## NbCo₄Ni (F4̄3m), Ta dopant on a Nb site (Ta(Nb)), 1 in 4
AM05 results
D(E) averaged from about 0.4 eV below to about 0.4 eV above E_F: 1.486 states/eV per atom
spin polarization near the Fermi level: -56.48 %
net μ_spin per cell: 17.47 μB
maximum atom-resolved spin moment: 1.128 μB

## rock-salt ZrC, F dopant on a C site (F(C)), 1 in 16
r2SCAN+SOC results
D(E) averaged from about 0.4 eV below to about 0.4 eV above E_F: 0.200 states/eV per atom

## LuAuAl (P31m), Hf dopant on a Lu site (Hf(Lu)), 1 in 9
GGA-PBEsol results
D(E) averaged from about 0.4 eV below to about 0.4 eV above E_F: 0.466 states/eV per atom

## LaCoNiAs2 (Cmme), Ga substituting for As (4-fold site), 1 in 12
GGA-PBEsol results
D(E) averaged from about 0.4 eV below to about 0.4 eV above E_F: 0.683 states/eV per atom

## RuSnPb (Ima2)
BLYP results
D(E) averaged from about 0.4 eV below to about 0.4 eV above E_F: 0.955 states/eV per atom
mixing energy relative to RuSn₂ and RuPb₂ in the I4/mcm structure: 14.36 meV atom⁻¹

## Ba₂TiMoO₆ (I4/mmm), N dopant on an O site (N(O)), 1 in 18
r²SCAN results
D(E) averaged from about 0.4 eV below to about 0.4 eV above E_F: 0.317 states/eV per atom

## Ag5Cu4 (P-3m1), neutral Ag vacancy (site 3 of 3), 36-atom cell
GGA-PBEsol results
D(E) averaged from about 0.4 eV below to about 0.4 eV above E_F: 0.290 states/eV per atom

## BaLaRu₂Ge₂ (P4mm), Pt dopant on a Ru site (Pt(Ru)), 1 in 8
AM05 results
D(E) averaged from about 0.4 eV below to about 0.4 eV above E_F: 0.653 states/eV per atom

## Cr₆GaGe (Pm3̄)
GGA-PBEsol results
D(E) averaged from about 0.4 eV below to about 0.4 eV above E_F: 0.707 states/eV per atom

## Nb₄Ir₃Rh (Pmmm), neutral B interstitial (Bᵢ), 32-atom cell
r²SCAN results
D(E) averaged from about 0.4 eV below to about 0.4 eV above E_F: 0.707 states/eV per atom

## MgPtSi (Pnma), Sb substituting for Si, 1 in 16
HSE results
D(E) averaged from about 0.4 eV below to about 0.4 eV above E_F: 0.231 states/eV per atom

## Co₅PdNi₆ (Cmmm), neutral Co vacancy defect (v(Co)) (site 1 of 3), 36-atom cell
GGA-PBEsol results
D(E) averaged from about 0.4 eV below to about 0.4 eV above E_F: 1.171 states/eV per atom
spin polarization near the Fermi level: -67.76 %
net μ_spin per cell: 37.43 μB
maximum atom-resolved spin moment: 1.860 μB

## RhZn₂Al₆ (P31m)
OFR2 results
D(E) averaged from about 0.4 eV below to about 0.4 eV above E_F: 0.351 states/eV per atom

## Ti5Ga2Sn (Fmmm)
OFR2 results
D(E) averaged from about 0.4 eV below to about 0.4 eV above E_F: 1.231 states/eV per atom

## Zr3MoZn2 (Cmmm)
GGA-PBEsol results
D(E) averaged from about 0.4 eV below to about 0.4 eV above E_F: 0.781 states/eV per atom
G_H: 41.20 GPa
aggregate Young's modulus Y (VRH): 111.5 GPa
frequency of the highest optical mode at Γ in the computed cell: 216.2 1/cm
ν_H: 0.354
isotropic aggregate V_P: 4.858 km s⁻¹

## LaYIrZn (F-43m)
optB88-vdW results
D(E) averaged from about 0.4 eV below to about 0.4 eV above E_F: 0.580 states/eV per atom

## Y₄Au₃Al (Pmm2), In dopant on an Au site (In(Au)) (site 1 of 3), 1 in 12
HISS results
D(E) averaged from about 0.4 eV below to about 0.4 eV above E_F: 0.575 states/eV per atom

## ErFe₂Si₂ (I4/mmm), neutral Er vacancy defect (v(Er)), 25-atom cell
TM results
D(E) averaged from about 0.4 eV below to about 0.4 eV above E_F: 1.237 states/eV per atom
spin polarization near the Fermi level: -62.48 %
net μ_spin per cell: 18.54 μB
maximum atom-resolved spin moment: 2.808 μB

## Zr₂TiFe₂Cu (I4/mmm)
GGA-PBEsol results
D(E) averaged from about 0.4 eV below to about 0.4 eV above E_F: 0.880 states/eV per atom
mixing energy relative to Zr₃Fe₂Cu and Ti₃Fe₂Cu in the P4/mmm structure: 38.66 meV atom⁻¹

## Pd₇Au (Fm3̄m)
rev-vdW-DF2+SOC results
D(E) averaged from about 0.4 eV below to about 0.4 eV above E_F: 1.582 states/eV per atom

## Ti₄Ta₃MoC₆ (P1)
HSE results
D(E) averaged from about 0.4 eV below to about 0.4 eV above E_F: 0.285 states/eV per atom
mixing energy relative to Ti₂Ta₂C₃ and Ti₂Mo₂C₃ in the C2/m structure: 2.889 meV atom⁻¹

## Ag₄TeS₅ (I4/m)
GGA-PBEsol results
D(E) averaged from about 0.4 eV below to about 0.4 eV above E_F: 0.450 states/eV per atom

## NbPd₆Cu (P4/mmm)
LDA (VWN) results
D(E) averaged from about 0.4 eV below to about 0.4 eV above E_F: 0.768 states/eV per atom

## ZrNiCu₄ (F4̄3m), vanadium dopant on a Zr site, 12.5% V
LDA results
D(E) averaged from about 0.4 eV below to about 0.4 eV above E_F: 0.505 states/eV per atom